DFT results

N dopant at the O site of amorphous In-Ga-O with cation ratio In:Ga = 1:5, O site originally coordinated by two Ga (1.83, 1.85 Å) and one In (2.13 Å), Fermi level at the CBM, referenced to ½N2 and ½O2 by HSE06 (relaxed in HSE06) (remark: a learned potential made the glass; not checked against measurements, and a related check on crystals missed; one site in one model) → charged-state formation energy (q = +1) 6.39 eV, charged-state formation energy (q = 0) 4.60 eV, charged-state formation energy (q = -1) 3.51 eV
removal of one hydrogen atom from an isolated SO(OH)2 molecule to leave SO2(OH), parent molecule: sulfurous acid by ωB97M-V//ωB97X-D3(BJ) (remark: not checked against measurements) → 0 K bond dissociation energy 3.81 eV
wurtzite gallium(III) nitride, P–vacancy defect pair (P_N–V_N), charge 0, spin 1/2, about Cs symmetry, nucleus: N with 4 Ga at 1.93 to 1.97 Å, 4.69 Å from the atom with the most spin by PBEsol on HSE06 geometries → a_iso(¹⁴N) 27.1 MHz, dipolar hyperfine coupling T of ¹⁴N (A∥ = A_iso + 2T) 3.35 MHz, C_Q(¹⁴N) -0.17 MHz, local spin population from Voronoi analysis 0.074 electrons
hydrogen interstitial (H_i) in amorphous Ga-Zn oxide with Ga:Zn = 1:2, sample #2 (156 atoms), Fermi level at the CBM, relative to ½H2 by DD-PBE0 (remark: a learned potential made the glass; not checked against measurements) → formation energy of the energetically most favourable site, charge +1 -0.58 eV, E_form at the most stable site (q = -1, hydride only for q = -1) -0.03 eV
one rhodium atom on a free-standing graphene sheet with a double-vacancy defect by RPBE on r2SCAN+rVV10 geometries (remark: not checked against measurements; leaving the opening costs more) → energy barrier for passing through the monolayer from the landing site 0.88 eV
a-SiO2 (4.1 OH/nm²), reaction O-[C3H9Si]* + Zr(NMe2)4 → O-Zr(NMe2)3* + [C3H9Si]NMe2 (Zr(NMe2)4 = tetrakis(dimethylamido)zirconium) at a full inhibitor layer of (dimethylamino)trimethylsilane (bound by SiMe3(NMe2) + H* → SiC3H9* + C2H7N; 2.8 per nm²), A = 1.45 nm², P = 10 Pa by transition-state theory on r2SCAN+rVV10 (remark: not checked against measurements; one patch of a glass that a learned potential made; the slab has a lower form; with estimated vibrations) → lg(r_net / s⁻¹) per site, competing pathways excluded, T = 150 °C -25.0, lg(r_net / s⁻¹) per site, competing pathways excluded, T = 250 °C -21.4, lg(r_net / s⁻¹) per site, competing pathways excluded, T = 350 °C -19.0
hydroxylated monoclinic ZrO2(-111), with 4.5 bridging OH per nm², after replacing 1.5 OH per nm² by Cl, 1.33 nm² cell by r2SCAN+rVV10 → number of broken back bonds per cell 0.0
β-Si3N4 (space group P63/m), interstitial Ir, net spin 1 μB at charge -2 and 0 μB at charge -3, in a metastable form at charge -2 by DD-r2SCAN + one-dimensional multiphonon theory with HSE06 coupling (remark: one charge is never the lowest (negative U); the repulsion is overstated; depends on where the coupling is taken; such values missed their lab check badly, and real capture can be far faster) → direct non-radiative multiphonon capture cross-section for electrons at 300 K, defect initially in charge state -2 1e-23 cm²
gaseous P(OH)2, name: dihydroxophosphorus by ωB97X-D3(BJ) → min. P-O distance (centre to ligand) 1.627 angstrom, longest P–O distance from the central atom to a ligand 1.654 angstrom, θ_O-P-O 98 deg
the reaction CCC* → C2* + C* on Si-terminated Mo3Si(110) by harmonic transition-state theory on rev-vdW-DF2 (remark: this method missed its lab check on barriers) → lg(k_fwd/s⁻¹) at 200 °C 0.9, lg(k_fwd/s⁻¹) at 300 °C 3.1, lg(k_fwd/s⁻¹) at 400 °C 4.7, common logarithm of the rate constant of the back reaction in s⁻¹ per site, at 300 °C and unit coverages 5.0
wurtzite beryllia (space group P6_3mc), S replacing O by HSE06 hybrid DFT → nearest-neighbour distance d_NN of S (neighbour: Be), charge 0 1.91 angstrom, off-center distance of the S dopant, charge state 0 0.02 angstrom, nearest-neighbour distance d_NN of S (neighbour: Be), charge -2 1.91 angstrom, off-center distance of the S dopant, charge state -2 0.10 angstrom
extra Li atom in low-density amorphous SiO2, q = +1, average of the lowest-energy sites of the cells by r2SCAN meta-GGA (remark: this method missed its lab check; the glass is a bond-switching model) → shortest Li–X distance (X = any atom) 2.00 angstrom
reaction Ru(EtCp)2(g) + 4 HCHO(g) → Ru(s) + 7 C2H2(g) + 4 CO(g) + 6 H2(g) by optB88-vdW//rev-vdW-DF2 (remark: this method missed its lab check, putting depositions too far uphill) → reaction energy (electronic) 18.37 eV, Gibbs free energy change at 200 °C for gaseous reactants and products each at 1 bar 8.06 eV, Gibbs free energy change at 300 °C for gaseous reactants and products each at 1 bar 6.28 eV, Gibbs free energy change at 400 °C for gaseous reactants and products each at 1 bar 4.48 eV
bare TiC(100), H2 adsorbed, 1.21 nm² cell, gas at 10 Pa by transition-state theory on rev-vdW-DF2//r2SCAN+rVV10 (remark: not checked against measurements) → log10 of the fractional coverage of physisorbed or chemisorbed intact molecules in equilibrium with the gas at 250 °C, not counting reactions -8.7
hydrogenated amorphous silicon carbonitride (a-SiCN:H, 39 at.% H, Si36N22C28H54 cell), reaction Si-N + H2O → Si-OH + H-N of one molecule with one Si-N bond, single representative site, initially r(Si–N) = 1.72 Å, 4 N on the attacked Si, 3 Si on the leaving N, angles to the bond 120°/127°, final state (FS) by r2SCAN+rVV10 (remark: the glass is a bond-switching model; other bonds change too; the attacked bond doesn't fully break) → partial charge of the attacked silicon from Bader analysis 3.09 e, Bader charge of the leaving nitrogen -2.03 e, Bader charge of the molecule-derived O -1.50 e, Bader charge of the transferred hydrogen 0.45 e
N on O's site in amorphous In-Ga-Zn oxide (In:Ga:Zn = 2:3:1), charge -1, as a nitride ion, with N bonded to Ga at 1.93 Å, Ga at 1.96 Å, In at 2.18 Å, In at 2.24 Å by r2SCAN meta-GGA (remark: a learned potential made the glass) → ω_max of the defect (harmonic, host fixed) 635 cm⁻¹, Bader charge q_Bader of that N -1.58 e